Computed values

Task: estimate the PBEsol result for AlCuNiIr in F-43m.
Answer: lowest optical phonon frequency at Γ (imaginary shown as negative) 169.7 cm-1

Q: What does PET-OMat-S (machine-learned potential) give for Cu<sub>4</sub>Ag<sub>5</sub> in Fmm2?
A: The lowest optical phonon frequency at Γ (imaginary shown as negative) is 64.22 cm-1.

Task: estimate the PET-OMAD-S (machine-learned potential) result for SnCuAg in I4/mmm.
Answer: lowest optical phonon frequency at Γ (imaginary shown as negative) 59.70 cm-1

Q: What does PET-OMat-S (machine-learned potential) give for Mn<sub>7</sub>Nb<sub>6</sub> in R-3m?
A: The lowest optical phonon frequency at Γ (imaginary shown as negative) is 73.03 cm-1.

Task: estimate the PBEsol result for Sn<sub>2</sub>HfMg in R-3m.
Answer: lowest optical phonon frequency at Γ (imaginary shown as negative) 62.23 cm-1

Task: estimate the PET-OMAD-S (machine-learned potential) result for BeRbCl<sub>3</sub> in Cmc2<sub>1</sub>.
Answer: lowest optical phonon frequency at Γ (imaginary shown as negative) 31.24 cm-1

Task: estimate the MACE-MPA-0 (machine-learned potential) result for AgMo<sub>5</sub> in P2/m.
Answer: lowest optical phonon frequency at Γ (imaginary shown as negative) 68.94 cm-1

Task: estimate the PET-OMat-S (machine-learned potential) result for Al<sub>2</sub>Hf<sub>6</sub>N in Fm-3m.
Answer: lowest optical phonon frequency at Γ (imaginary shown as negative) 69.17 cm-1

Task: estimate the PET-OMat-S (machine-learned potential) result for AlGaTi in I4<sub>1</sub>/amd.
Answer: lowest optical phonon frequency at Γ (imaginary shown as negative) 83.06 cm-1

Q: What does PBEsol give for RbKCaH4 in I4mm?
A: The lowest optical phonon frequency at Γ (imaginary shown as negative) is 65.74 cm-1, the mean clamped-ion dielectric constant is 3.072, the mean long-wavelength refractive index is 1.753 and the refractive index difference n<sub>e</sub> − n<sub>o</sub> is -0.014.

Q: What does PBEsol give for MnSn<sub>2</sub>Te<sub>4</sub> in C2/m?
A: The lowest optical phonon frequency at Γ (imaginary shown as negative) is 44.65 cm-1.

Task: estimate the PET-OMat-S (machine-learned potential) result for HfNi2Si2 in P4/nmm.
Answer: lowest optical phonon frequency at Γ (imaginary shown as negative) 81.52 cm-1

Task: estimate the PET-OMAD-S (machine-learned potential) result for Zr<sub>3</sub>N<sub>2</sub> in Immm.
Answer: lowest optical phonon frequency at Γ (imaginary shown as negative) 165.8 cm-1

Task: estimate the PBEsol result for TiCo2Al in Imm2.
Answer: lowest optical phonon frequency at Γ (imaginary shown as negative) 169.7 cm-1

Task: estimate the MEAM (force field) result for Pd<sub>2</sub>Co in C2/m.
Answer: lowest optical phonon frequency at Γ (imaginary shown as negative) 99.41 cm-1

Q: What does MACE-MPA-0 (machine-learned potential) give for PtAuAg2 in Pmm2?
A: The lowest optical phonon frequency at Γ (imaginary shown as negative) is 62.75 cm-1.

Task: estimate the PBEsol result for SnAg<sub>2</sub>S<sub>2</sub>Se in Cmc2<sub>1</sub>.
Answer: lowest optical phonon frequency at Γ (imaginary shown as negative) 25.30 cm-1

Task: estimate the EAM (force field) result for CuW<sub>4</sub>Ta<sub>5</sub> in P4/mmm.
Answer: lowest optical phonon frequency at Γ (imaginary shown as negative) 48.10 cm-1

Task: estimate the PET-OMat-S (machine-learned potential) result for CdPb<sub>2</sub>SeTe<sub>2</sub> in C2/m.
Answer: lowest optical phonon frequency at Γ (imaginary shown as negative) -35.99 cm-1

Q: What does PET-OMat-S (machine-learned potential) give for IrCo2Ag in R-3m?
A: The lowest optical phonon frequency at Γ (imaginary shown as negative) is 35.92 cm-1.

Q: What does PET-MAD-S 1.6+D3(BJ) (machine-learned potential) give for Sn<sub>2</sub>ZrS<sub>2</sub>Se<sub>4</sub> in Cm?
A: The lowest optical phonon frequency at Γ (imaginary shown as negative) is 45.34 cm-1.

Q: What does PBEsol give for La6PtZn5 in Cmmm?
A: The lowest optical phonon frequency at Γ (imaginary shown as negative) is 23.61 cm-1.

Q: What does PET-OMat-S (machine-learned potential) give for Al<sub>3</sub>Pd<sub>2</sub>Co in P4/mmm?
A: The lowest optical phonon frequency at Γ (imaginary shown as negative) is 80.67 cm-1.

Task: estimate the PBEsol result for Cs4BeP2 in R-3m.
Answer: lowest optical phonon frequency at Γ (imaginary shown as negative) 37.42 cm-1